DFT results

a shorted capacitor of polar (Pca21) Hf0.5Zr0.5O2 (001) between O-ended RuO2(100) electrodes, 8 cation planes thick, ordered alloy, rutile RuO2 strained to fit the film, abrupt single-domain model, polarization counted from cubic fluorite
functional: LDA on r2SCAN+rVV10 geometries
remark: the same calculation in r2SCAN+rVV10 missed its lab check; sensitive to spin; includes any change in the interface's bonding
change in the interfacial barrier E_C − E_F on ferroelectric switching (P away from minus toward the electrode): 1.46 eV

wurtzite-type Al₀.₆₇Sc₀.₃₃N(0001) capacitor with Ti-terminated TiN(111) electrodes at zero bias, 8 cation planes thick, ordered alloy with zigzag chains of the rarer cation, at +1% biaxial strain, rock-salt TiN strained to fit the film, abrupt single-domain model
functional: PBEsol with a finer k-mesh on r2SCAN+rVV10 geometries
remark: the same calculation in r2SCAN+rVV10 missed its lab check; includes any change in the interface's bonding
change in the interfacial barrier E_C − E_F on ferroelectric switching (P away from minus toward the electrode): -0.94 eV

wurtzite-type AlN(0001) capacitor with N-terminated HfN(111) electrodes at zero bias, sharp-interface monodomain model, 8 cation planes, HfN (NaCl prototype, Fm-3m) strained to the film's in-plane cell
functional: TASK on r2SCAN+rVV10 geometries
remark: the same calculation in r2SCAN+rVV10 missed its lab check; includes any change in the interface's bonding
change in the interfacial barrier E_C − E_F on ferroelectric switching (P away from minus toward the electrode): -1.77 eV

NbN/o-Hf₀.₅Zr₀.₅O₂/NbN stack in short circuit ((001)-oriented Pca2_1 film, Nb-terminated (111) electrodes), NaCl-type NbN strained onto a cation-ordered film of 8 cation planes, sharp-interface monodomain model, polarization relative to the cubic CaF₂-type structure
functional: TASK on r2SCAN+rVV10 geometries
remark: the same calculation in r2SCAN+rVV10 missed its lab check; an electrode reconstructed; includes any change in the interface's bonding
change in the interfacial barrier E_C − E_F on ferroelectric switching (P away from minus toward the electrode): 0.80 eV

a shorted capacitor of wurtzite Al0.67Sc0.33N (0001) between Rh(110) electrodes, 8 cation planes thick, ordered alloy with zigzag chains of the rarer cation, fcc Rh strained to fit the film, abrupt single-domain model
functional: PBEsol with a finer k-mesh on r2SCAN+rVV10 geometries
remark: the same calculation in r2SCAN+rVV10 missed its lab check; the electrode is strained by up to 5.0%; includes any change in the interface's bonding
change in the interfacial barrier E_C − E_F on ferroelectric switching (P away from minus toward the electrode): 0.83 eV

short-circuited Ru(0001)/Hf₀.₅Zr₀.₅O₂(111)/Ru(0001) capacitor with a polar Pca2_1 film, 6 cation planes thick, ordered alloy, hcp Ru strained to fit the film, abrupt single-domain model, polarization counted from cubic fluorite, with Si in place of all the outermost cations at its top interface, at the top electrode
functional: RPBE on r2SCAN+rVV10 geometries
remark: the same calculation in r2SCAN+rVV10 missed its lab check; includes any change in the interface's bonding
change in the interfacial barrier E_C − E_F on ferroelectric switching (P away from minus toward the electrode): -0.60 eV

short-circuited capacitor of tetragonal P4mm PbTiO₃(001) with TiN(001) electrodes, 16 cation planes thick, ending in TiO2 below and PbO above, rock-salt TiN strained to fit the film, abrupt single-domain model, at the bottom electrode
functional: TASK on r2SCAN+rVV10 geometries
remark: the same calculation in r2SCAN+rVV10 missed its lab check; the electrode is strained by up to 8.1%; sensitive to the k-mesh; carriers spilled into the film in r2SCAN+rVV10, so barriers and fields reflect a pinned band edge, not the interface; includes any change in the interface's bonding
change in the interfacial barrier E_C − E_F on ferroelectric switching (P away from minus toward the electrode): 0.23 eV

a shorted capacitor of polar (Pca21) Hf0.5Zr0.5O2 (111) between Mo(111) electrodes, 6 cation planes thick, ordered alloy, bcc Mo strained to fit the film, abrupt single-domain model, polarization counted from cubic fluorite
functional: PBEsol on r2SCAN+rVV10 geometries
remark: the same calculation in r2SCAN+rVV10 missed its lab check; the electrode is strained by up to 7.2%; includes any change in the interface's bonding
change in the interfacial barrier E_C − E_F on ferroelectric switching (P away from minus toward the electrode): -0.25 eV

parallel-plate capacitor of wurtzite-type Al₀.₆₇Sc₀.₃₃N(0001) with both Pt(111) plates grounded, film: 10 cation layers, single domain, alloy ordering: zigzag minority-cation chains, electrodes: FCC Pt strained to film, interfaces: abrupt
functional: RPBE on r2SCAN+rVV10 geometries
remark: the same calculation in r2SCAN+rVV10 missed its lab check; includes any change in the interface's bonding
change in the interfacial barrier E_C − E_F on ferroelectric switching (P away from minus toward the electrode): -0.30 eV

tetragonal PbZr₀.₅Ti₀.₅O₃(001) thin film (space group P4mm) with copper (001) top and bottom electrodes shorted together, 17 cation planes thick, ending in (Zr,Ti)O2, ordered alloy, fcc Cu strained to fit the film, abrupt single-domain model
functional: RPBE on r2SCAN+rVV10 geometries
remark: the same calculation in r2SCAN+rVV10 missed its lab check; a band edge may be pinned at the Fermi level; includes any change in the interface's bonding
change in the interfacial barrier E_C − E_F on ferroelectric switching (P away from minus toward the electrode): 1.02 eV

short-circuited W(110)/Hf₀.₅Zr₀.₅O₂(001)/W(110) capacitor with a polar Pca2_1 film, 8 cation planes thick, ordered alloy, bcc W strained to fit the film, abrupt single-domain model, polarization counted from cubic fluorite, with 1/2 F added for each outermost cation at its top interface, at the top electrode
functional: TASK on r2SCAN+rVV10 geometries
remark: the same calculation in r2SCAN+rVV10 missed its lab check; includes any change in the interface's bonding
change in the interfacial barrier E_C − E_F on ferroelectric switching (P away from minus toward the electrode): -0.56 eV

short-circuited W(110)/HfO₂(001)/W(110) capacitor with a polar Pca2_1 film, 6 cation layers in the film, W (bcc, Im-3m) strained to the film's in-plane lattice, sharp-interface monodomain model, P defined with respect to cubic fluorite
functional: TASK on r2SCAN+rVV10 geometries
remark: the same calculation in r2SCAN+rVV10 missed its lab check; the film is so thin that its interfaces distort its middle; includes any change in the interface's bonding
change in the interfacial barrier E_C − E_F on ferroelectric switching (P away from minus toward the electrode): -0.29 eV

wurtzite-type AlN(0001) capacitor with Ti-terminated TiN(111) electrodes at zero bias, sharp-interface monodomain model, 10 cation planes, TiN (NaCl prototype, Fm-3m) strained to the film's in-plane cell
functional: PBEsol with a finer k-mesh on r2SCAN+rVV10 geometries
remark: the same calculation in r2SCAN+rVV10 missed its lab check; sensitive to spin; includes any change in the interface's bonding
change in the interfacial barrier E_C − E_F on ferroelectric switching (P away from minus toward the electrode): -0.32 eV

short-circuited RuO₂(101)/P4mm-PbZr₀.₅Ti₀.₅O₃(001)/RuO₂(101) heterostructure with O-terminated RuO₂ at both interfaces, 11 cation planes thick, ending in PbO, ordered alloy, rutile RuO2 strained to fit the film, single domain
functional: RPBE on r2SCAN+rVV10 geometries
remark: the same calculation in r2SCAN+rVV10 missed its lab check; the electrode is strained by up to 5.5%; an interface reacted; includes any change in the interface's bonding
change in the interfacial barrier E_C − E_F on ferroelectric switching (P away from minus toward the electrode): 0.78 eV

a shorted capacitor of tetragonal (P4mm) BaTiO3 (001) between SrO-ended SrRuO3(001) electrodes, 17 cation planes thick, ending in TiO2, cubic perovskite SrRuO3 strained to fit the film, abrupt single-domain model, with Zr in place of all the outermost cations at its top interface, at the bottom electrode
functional: spin-polarized r2SCAN+rVV10 on geometries relaxed without spin
remark: the same calculation in r2SCAN+rVV10 missed its lab check; a band edge is near the Fermi level in r2SCAN+rVV10, so carriers may spill into the film; includes any change in the interface's bonding
change in the interfacial barrier E_C − E_F on ferroelectric switching (P away from minus toward the electrode): 0.97 eV

a shorted capacitor of wurtzite AlN (0001) between Mo-ended MoN(0001) electrodes, 8 cation planes thick, NiAs-type MoN strained to fit the film, abrupt single-domain model
functional: PBEsol with a finer k-mesh on r2SCAN+rVV10 geometries
remark: the same calculation in r2SCAN+rVV10 missed its lab check; includes any change in the interface's bonding
change in the interfacial barrier E_C − E_F on ferroelectric switching (P away from minus toward the electrode): -0.62 eV

wurtzite-type ZnO(0001) capacitor with Nb-terminated NbN(111) electrodes at zero bias, t = 8 cation layers, B1 NbN strain-matched to the film, single-domain state
functional: LDA on r2SCAN+rVV10 geometries
remark: the same calculation in r2SCAN+rVV10 missed its lab check; an interface reacted; carriers spilled into the film in r2SCAN+rVV10, so barriers and fields reflect a pinned band edge, not the interface; includes any change in the interface's bonding
change in the interfacial barrier E_C − E_F on ferroelectric switching (P away from minus toward the electrode): -0.72 eV

wurtzite-type Al₀.₇₅Sc₀.₂₅N(0001) capacitor with Ta-terminated TaC(111) electrodes at zero bias, ferroelectric: 8 cation layers, single domain, ordering: zigzag minority-cation chains, electrodes: rock-salt TaC strained to the ferroelectric, interfaces: abrupt
functional: PBEsol on r2SCAN+rVV10 geometries
remark: the same calculation in r2SCAN+rVV10 missed its lab check; includes any change in the interface's bonding
change in the interfacial barrier E_C − E_F on ferroelectric switching (P away from minus toward the electrode): 0.83 eV

short-circuited Ag(111)/Hf₀.₅Zr₀.₅O₂(001)/Ag(111) capacitor with a polar Pca2_1 film, 8-cation-layer film, cation-ordered, fcc Ag electrodes strained to the film's lattice, monodomain, sharp interfaces, polarization referenced to the cubic fluorite phase
functional: TASK on r2SCAN+rVV10 geometries
remark: the same calculation in r2SCAN+rVV10 missed its lab check; includes any change in the interface's bonding
change in the interfacial barrier E_C − E_F on ferroelectric switching (P away from minus toward the electrode): -0.27 eV

tetragonal PbTiO₃(001) thin film (space group P4mm) with platinum (001) top and bottom electrodes shorted together, 9 cation planes thick, ending in PbO, fcc Pt strained to fit the film, abrupt single-domain model
functional: r2SCAN+rVV10
remark: this method missed its lab check; the film is so thin that its interfaces distort its middle; includes any change in the interface's bonding
change in the interfacial barrier E_C − E_F on ferroelectric switching (P away from minus toward the electrode): 0.26 eV
thick-film-scaled ΔΦ_B for electrons (P away from electrode − P toward electrode): 0.29 eV
effective interfacial screening length: 0.014 Å

wurtzite-type Al₀.₆₇Sc₀.₃₃N(0001) capacitor with Ru-terminated RuAl(001) electrodes at zero bias, thickness 8 cation layers, zigzag-chain ordering of the minority cation, RuAl in the CsCl structure strained to the film's in-plane lattice, single domain, abrupt interfaces
functional: PBEsol on r2SCAN+rVV10 geometries
remark: the same calculation in r2SCAN+rVV10 missed its lab check; the electrode is strained by up to 5.5%; includes any change in the interface's bonding
change in the interfacial barrier E_C − E_F on ferroelectric switching (P away from minus toward the electrode): 0.56 eV

a shorted capacitor of wurtzite Al0.75Sc0.25N (0001) between Co(0001) electrodes, 8 cation planes thick, ordered alloy with zigzag chains of the rarer cation, hcp Co strained to fit the film, abrupt single-domain model
functional: RPBE on r2SCAN+rVV10 geometries
remark: the same calculation in r2SCAN+rVV10 missed its lab check; an electrode reconstructed; includes any change in the interface's bonding
change in the interfacial barrier E_C − E_F on ferroelectric switching (P away from minus toward the electrode): -0.28 eV

short-circuited V(110)/Hf₀.₅Zr₀.₅O₂(001)/V(110) capacitor with a polar Pca2_1 film, 8-cation-layer monodomain ordered-alloy film, abrupt interfaces, body-centered cubic vanadium strained to match, cubic fluorite as the polarization reference
functional: PBEsol on r2SCAN+rVV10 geometries
remark: the same calculation in r2SCAN+rVV10 missed its lab check; includes any change in the interface's bonding
change in the interfacial barrier E_C − E_F on ferroelectric switching (P away from minus toward the electrode): 0.41 eV

WN/o-ZrO₂/WN stack in short circuit ((001)-oriented Pca2_1 film, W-terminated (0001) electrodes), film: 8 cation layers, single domain, electrodes: NiAs-type WN strained to film, interfaces: abrupt, polarization reference: cubic fluorite
functional: RPBE on r2SCAN+rVV10 geometries
remark: the same calculation in r2SCAN+rVV10 missed its lab check; the electrode is strained by up to 6.8%; includes any change in the interface's bonding
change in the interfacial barrier E_C − E_F on ferroelectric switching (P away from minus toward the electrode): 0.01 eV

a shorted capacitor of wurtzite AlN (0001) between VN(110) electrodes, 8 cation planes thick, rock-salt VN strained to fit the film, abrupt single-domain model
functional: spin-polarized r2SCAN+rVV10 on geometries relaxed without spin
remark: the same calculation in r2SCAN+rVV10 missed its lab check; the electrode is strained by up to 7.3%; an electrode reconstructed; includes any change in the interface's bonding
change in the interfacial barrier E_C − E_F on ferroelectric switching (P away from minus toward the electrode): 0.48 eV

parallel-plate capacitor of wurtzite-type AlN(0001) with both Ni(110) plates grounded, 8-cation-plane slab, fcc Ni epitaxially strained to the slab, atomically abrupt contacts, no domain walls
functional: PBEsol on r2SCAN+rVV10 geometries
remark: the same calculation in r2SCAN+rVV10 missed its lab check; includes any change in the interface's bonding
change in the interfacial barrier E_C − E_F on ferroelectric switching (P away from minus toward the electrode): 0.53 eV

wurtzite-type Al₀.₇₅Sc₀.₂₅N(0001) capacitor with Zr-terminated ZrN(111) electrodes at zero bias, ferroelectric: 8 cation layers, single domain, ordering: zigzag minority-cation chains, electrodes: rock-salt ZrN strained to the ferroelectric, interfaces: abrupt
functional: PBEsol with a finer k-mesh on r2SCAN+rVV10 geometries
remark: the same calculation in r2SCAN+rVV10 missed its lab check; a band edge is near the Fermi level in r2SCAN+rVV10, so carriers may spill into the film; includes any change in the interface's bonding
change in the interfacial barrier E_C − E_F on ferroelectric switching (P away from minus toward the electrode): -1.07 eV

MoN/o-Hf₀.₅Zr₀.₅O₂/MoN stack in short circuit ((001)-oriented Pca2_1 film, N-terminated (0001) electrodes), single-domain ordered-alloy film of 8 cation layers, abrupt interfaces, NiAs-type MoN coherently strained to the film, cubic fluorite as the polarization reference
functional: PBEsol with a finer k-mesh on r2SCAN+rVV10 geometries
remark: the same calculation in r2SCAN+rVV10 missed its lab check; the electrode is strained by up to 8.1%; an electrode reconstructed; includes any change in the interface's bonding
change in the interfacial barrier E_C − E_F on ferroelectric switching (P away from minus toward the electrode): -0.35 eV

a shorted capacitor of wurtzite Al0.67Sc0.33N (0001) between Ti(0001) electrodes, 8 cation planes thick, ordered alloy with zigzag chains of the rarer cation, hcp Ti strained to fit the film, single domain
functional: TASK on r2SCAN+rVV10 geometries
remark: the same calculation in r2SCAN+rVV10 missed its lab check; an electrode reconstructed; an interface reacted; includes any change in the interface's bonding
change in the interfacial barrier E_C − E_F on ferroelectric switching (P away from minus toward the electrode): -0.29 eV

short-circuited SrVO₃(001)/Hf₀.₅Zr₀.₅O₂(001)/SrVO₃(001) capacitor with a polar Pca2_1 film and SrO-terminated electrodes, 8 cation planes thick, ordered alloy, cubic perovskite SrVO3 strained to fit the film, abrupt single-domain model, polarization counted from cubic fluorite
functional: spin-polarized r2SCAN+rVV10 on geometries relaxed without spin
remark: the same calculation in r2SCAN+rVV10 missed its lab check; the electrode is strained by up to 6.8%; sensitive to spin; includes any change in the interface's bonding
change in the interfacial barrier E_C − E_F on ferroelectric switching (P away from minus toward the electrode): -0.38 eV

short-circuited Ag(111)/ZrO₂(001)/Ag(111) capacitor with a polar Pca2_1 film, film: 8 cation layers, single domain, electrodes: FCC Ag strained to film, interfaces: abrupt, polarization reference: cubic fluorite
functional: PBEsol with a finer k-mesh on r2SCAN+rVV10 geometries
remark: the same calculation in r2SCAN+rVV10 missed its lab check; the electrode is strained by up to 5.3%; includes any change in the interface's bonding
change in the interfacial barrier E_C − E_F on ferroelectric switching (P away from minus toward the electrode): 0.16 eV

FE ZrO₂(111) (Pca2_1) between (111)-oriented iridium plates with no voltage across them, film: 6 cation layers, single domain, electrodes: FCC Ir strained to film, interfaces: abrupt, polarization reference: cubic fluorite
functional: TASK on r2SCAN+rVV10 geometries
remark: the same calculation in r2SCAN+rVV10 missed its lab check; includes any change in the interface's bonding
change in the interfacial barrier E_C − E_F on ferroelectric switching (P away from minus toward the electrode): -0.20 eV